Zn$_2$HgMg$_2$Se$_5$ in No. 119 (temperature: 300) was studied in Boltzmann equation in the hybrid HSE06, where its average κ$_L$ at 300 K (HSE06, BTE) equals 3.47 W/(m K), its phonon thermal conductivity κ$_{ph}$ in the direction where it is lowest, from the Boltzmann equation with HSE06 at 300 K equals 1.97 W/(m K), its HSE06 Boltzmann-transport lattice thermal conductivity anisotropy (highest/lowest direction) at 300 K equals 2.15, its mean frequency-normalised phonon linewidth at 300 K from HSE06 Boltzmann transport equals 2.08 % and its coherence (tunnelling) conductivity normalised to total κ$_L$ at 300 K (HSE06 + BTE) equals 3.21 %.
Ti$_2$HfSc$_5$N$_8$ in No. 10 was studied in r2SCAN meta-GGA, where its energy width ΔE of the transparent range above the lowest plasmon resonance equals 0.56 eV, its width of the energy window where the principal components of Re ε differ in sign equals 0.00 eV, its CIE 1976 a,b chroma equals 40, its L* equals 41, its CIE a* equals 37 and its CIE b* equals -15.
Be$_4$GeSiSe$_4$ in No. 160 was studied in HSE06 hybrid DFT, where its calculated band gap equals 1.5 eV.
Within r2SCAN meta-GGA, Cd$_2$Hf$_2$C$_3$N$_8$ in No. 166 is found to have a total magnetic moment per atom of 0.0 μ_B/atom.
TcNbB$_3$ in No. 63 was studied in r2SCAN meta-GGA, where its shear modulus equals 206 GPa and its Young modulus equals 505 GPa.
Within r2SCAN+rVV10, α-MnS in Fm-3m is found to have a maximum atomic magnetic moment μ$_{max}$ of 4.28 μB, a magnetic polarization J of 0.00 T and a ferromagnetic stabilization energy relative to the lowest competing magnetic order of -122 meV per magnetic atom. Measurements on it find an ordered moment of 5 μB (α, for Mn, 4.2 K).
Within r2SCAN meta-GGA, Ta$_3$TiSr$_4$O$_{12}$ in No. 229 is found to have a ΔE$_f$ of -3.2 eV atom⁻¹.
Within r2SCAN+rVV10, the rock salt gallium monotelluride (311) surface is found to have a workfunction of 4.9 eV.